DFT results

Compound	Case	Method	Remark	Result
HCOOH on the (110) surface of molybdenum precovered with 10.7 fluorine atoms per nm²	simulation cell of 1.12 nm² in the surface plane	rev-vdW-DF2	this method missed its lab check on clean surfaces; the layer rearranges into a higher form than its reference, and a lower one may exist; the layer has a lower arrangement that the search missed	Ead (negative = bound) -1.40 eV; adsorption energy difference from the bare surface (positive if weaker) 0.29 eV
CHF3 on clean Rh(111)	molecularly adsorbed at 1.01 per nm²	vdW-DF2	the same calculation in r2SCAN+rVV10 missed its lab check	energy of adsorption, negative when adsorption is favorable -0.20 eV
Ta(NMe2)5 adsorbed on hydroxylated monoclinic HfO2(-111), with 2.3 terminal OH, 2.3 bridging OH and 2.3 H2O per nm²	coverage 0.76 per nm², intact	HSE06-D3//r²SCAN+rVV10	not checked against measurements	energy of adsorption, negative when adsorption is favorable -1.14 eV
H2S/C54-TiSi2(001), clean surface	molecularly adsorbed at 0.64 per nm²	RPBE	not checked against measurements; the thin slab distorts; the surface is metastable, as it has a lower form; at best metastable, as a reacted form is lower in r2SCAN+rVV10	energy of adsorption, negative when adsorption is favorable -0.43 eV
SiCl4 adsorbed on bare Ta(110)	coverage 0.81 per nm², intact	r²SCAN+rVV10	this method missed its lab check; at best metastable, as a reacted form is lower in r2SCAN+rVV10	energy of adsorption, negative when adsorption is favorable -0.51 eV
Al(acac)(CH3)2/Co(0001)	acac: acetylacetonate	r²SCAN+rVV10//rev-vdW-DF2	the same calculation in rev-vdW-DF2 missed its lab check	Ead (negative = bound) -1.51 eV; formation energy taking Al(s), CH4(g), H2O(g) and H2(g) as the reference states 3.86 eV
acetylacetone (enol) adsorbed on amorphous SiO2 with 4.1 Si-CH3 per nm²	molecularly adsorbed at 0.69 per nm²	RPA@PBEsol//r²SCAN+rVV10	not checked against measurements; one small patch, and a learned potential made the glass; at best metastable, as a reacted form is lower in r2SCAN+rVV10	energy of adsorption, negative when adsorption is favorable -0.47 eV
atomic F adsorbed on fluorinated rutile GeO2(110), with 5.6 terminal F and 5.6 bridging F per nm²	coverage 0.93 per nm²	r²SCAN+rVV10	not checked against measurements; depends on the slab's thickness	energy of adsorption, negative when adsorption is favorable -0.20 eV; Ead referenced to 0.5 F2 0.66 eV
CH3Br adsorbate on the Al/Sc-terminated Al3Sc(111) facet	-	RPBE//rev-vdW-DF2	the same calculation in rev-vdW-DF2 missed its lab check	Ead (negative = bound) -0.15 eV; formation energy taking CH4(g), HBr(g) and H2(g) as reference states 0.69 eV
β-Si3N4(0001) surface bearing 6.0 OH and 6.0 NH per nm², with adsorbed H2O2	molecularly adsorbed at 0.67 per nm²	r²SCAN+rVV10	not checked against measurements; the surface is metastable, as it has a lower form	energy of adsorption, negative when adsorption is favorable -0.74 eV
Ti(OiPr)4 adsorbed on TiN(111), with a full layer of O in the places of the next N, and H on one O in three	coverage 0.62 per nm², intact	rev-vdW-DF2	not checked against measurements; an idealized termination	energy of adsorption, negative when adsorption is favorable -1.81 eV
NiCl2 adsorbate on the Ni/Si-terminated NiSi(111) facet	-	rev-vdW-DF2	this method missed its lab check	Ead (negative = bound) -4.15 eV; formation energy with Ni(s), HCl(g) and H2(g) as reference states -2.72 eV
AlMe2Cl adsorbed on 4H-SiC(0001), with one H on each top Si atom	molecularly adsorbed at 1.02 per nm²	r²SCAN+rVV10	not checked against measurements; counts from the monomer, though the vapour can be largely dimers	energy of adsorption, negative when adsorption is favorable -0.38 eV
Pt(MeCp)Me3 adsorbed on hydroxylated rutile SnO2(110), with 4.7 terminal OH and 4.7 bridging OH per nm²	coverage 0.78 per nm², intact	HSE06-D3//r²SCAN+rVV10	not checked against measurements; the gap nearly closes, so it's sensitive to the cell and method; depends on the slab's thickness	energy of adsorption, negative when adsorption is favorable -0.75 eV
BuSH adsorbed on bare anatase TiO2(101)	molecularly adsorbed at 0.86 per nm²	r²SCAN+rVV10	not checked against measurements	energy of adsorption, negative when adsorption is favorable -1.18 eV
HCHO on the Si-terminated (110) surface of Mo5Si3	-	RPBE//rev-vdW-DF2	the same calculation in rev-vdW-DF2 missed its lab check	Ead (negative = bound) -1.07 eV; formation energy taking CH4(g), H2O(g) and H2(g) as reference states 1.30 eV